Calculated properties

one Au atom on free-standing monolayer 1H-MoS2 with one S vacancy in the upper face, at 6% biaxial tension (where it lands from above) was studied in r2SCAN+rVV10, where its Bader charge of Au equals -0.28 e, its Hirshfeld moment of Au equals 0.07 μB, its net spin moment equals 1 μB and its shortest Au-Mo distance equals 2.72 Å.
Au single atom on suspended monolayer h-BN with a single V_N defect (landing site when arriving from above) was studied in r2SCAN+rVV10, where its Bader charge of Au equals -0.59 e, its Hirshfeld moment of Au equals 0.00 μB, its net spin moment equals 0 μB and its shortest Au-B distance equals 2.23 Å.
A surface Au atom (bonded to 12 Au; 2.4 Å below the surface's top heavy atom; one of 16 alike) of clean (111) surface of gold was studied in r2SCAN on r2SCAN+rVV10 geometries (remark: the real surface's full reconstruction is left out), where its Bader charge of Au (ground state) equals 0.03 e and its Bader charge of Au (with the core hole, counting its charge) equals 0.38 e.
Within r2SCAN+rVV10, Au adatom on a free-standing 1T-HfS2 monolayer with a nearest-neighbour S divacancy across the layer, one vacancy in the top and one in the bottom face (relaxed adsorption geometry) is found to have a Bader charge of Au of -0.65 e, a Hirshfeld moment of Au of 0.03 μB, a net spin moment of 1 μB and a shortest Au-Hf distance of 2.77 Å.
Within DFT-r2SCAN, an extra Au atom in amorphous Ta50C25N25 (relaxed from the largest voids, mean over sites) (remark: a learned potential made the glass) is found to have a Bader charge of Au (at the easiest hop's saddle) of -0.64 e, a Bader volume of Au (at the easiest hop's saddle) of 20.5 Å³, a magnetic moment of Au (at the easiest hop's saddle) of 0.0 μB and a distance from Au to its nearest atom (at the easiest hop's saddle) of 2.16 Å.
Within DFT-r2SCAN, substitutional Au on the Mo site at the maximum of the generalized stacking fault energy (GSFE) curve for 1/2[11-1] slip on the (112) plane in Mo (#229) is found to have a Bader charge of Au (on the site nearest the fault plane) of -1.11 e, a distance from Au to its nearest atom (on the site nearest the fault plane) of 2.728 Å, a Bader charge of Au (far from the fault) of -1.15 e, a distance from Au to its nearest atom (far from the fault) of 2.795 Å and a relaxation volume (far from the fault) of 1.6 Å³.